Calculated properties

Task: estimate the r²SCAN+D3(BJ) result for AgBC<sub>4</sub>PN<sub>3</sub> in R3m, No. 160 (+2.4% strain along [11-20], no Poisson relaxation) (remark: doubtful).
Answer: electron band mass 3.54 m_e

Task: estimate the rev-vdW-DF2 result for Ga4TeS3 in Pm.
Answer: electron band mass 0.18 m_e

Q: What does r²SCAN+D3(BJ) give for C<sub>14</sub>H<sub>12</sub>Cl<sub>6</sub>Si<sub>2</sub> in P-1, No. 2 ((001) plane strained biaxially by +1%) (remark: doubtful)?
A: The electron band mass is 2.39 m_e.

Task: estimate the HLE17 result for ordered NbReS<sub>3.5</sub>Te<sub>0.5</sub> in Pm, No. 6 (+1.5% strain along [010], no Poisson relaxation) (remark: doubtful: the gap is so narrow that the bands may be inverted).
Answer: electron band mass 4.05 m_e